formula	space group	system	theory	remark	result
(100)-oriented Cr1 Hf2 N4 Ti1 surface	I-4m2	8.8 Å thin film	HSE03	doubtful: it includes the strain energy of another functional's geometry	surface energy γ 1.09 J/m^2
In5 Rh1	Pmma	neutral N interstitial (N<sub>i</sub>), 24-atom supercell	DFT-HSE06	-	N(E) within ~0.4 eV of E<sub>F</sub> 0.306 states/eV per atom
Co2 Pt1 Si2	P4/mbm	-	DFT-HSE06	-	computed energy band gap 0.00 eV
O1 Sr2 Te1	P4/nmm	-	DFT-PBEsol	-	computed widest DOS gap near the Fermi level E<sub>F</sub> 1.832 eV; computed occupied-unoccupied gap 1.832 eV
Cu2 Ni1 Rh1	C2/m	-	DFT-r2SCAN	without LO-TO splitting	highest optical phonon frequency at Γ 275 cm⁻¹
Ag1 K1 P1 Rb1	P2<sub>1</sub>/m	neutral Ag vacancy (V<sub>Ag</sub>), vs. pure elements, 32 atoms/cell	DFT-PBEsol	-	formation enthalpy 1.51 eV
cubic double perovskite Sr<sub>2</sub>AlTaO<sub>6</sub>	-	As at the Al position (As<sub>Al</sub>), on 1 of 4 sublattice sites	DFT-r2SCAN	-	computed occupied-unoccupied gap 1.974 eV
O6 Pb1 Sr2 Zr1	P2<sub>1</sub>/c	La at the Zr position (La<sub>Zr</sub>), on 1 of 4 sublattice sites	DFT-HSE06	-	ΔE<sub>sub</sub> 4.70 eV
NaRaIrH6	F-43m	neutral Ir-on-Na antisite, 36-atom cell	PBEsol+D3(BJ)-ATM	doubtful	computed widest DOS gap near the Fermi level E<sub>F</sub> 1.210 eV
MgRuCoSi	F-43m	(110) surface, 12.3 Å film	DFT (LDA)	doubtful: it includes the strain energy of another functional's geometry	surface energy γ 2.08 J/m^2
α-quartz SiO2	P3221	(0001) surface, 7.3 Å film	DFT-r2SCAN	-	average nearest-neighbor distance 1.577 angstrom; film thickness t from the outermost nuclear positions 6.478 angstrom; separation of the closest pair of atoms 1.513 angstrom
CdHg2Te3	P3m1	neutral Li interstitial, 36-atom cell	DFT-r2SCAN	-	largest displacement magnitude among host-lattice atoms 0.451 angstrom